Simulation summary

Formula & Symmetry & System & Functional & Remark & Surface energy [J/m²] \\
\hline
Ir$_2$RuTi$_2$GeSi & I2$_1$2$_1$2$_1$, orthorhombic & (112) face & r2SCAN & may be polar & 2.18 \\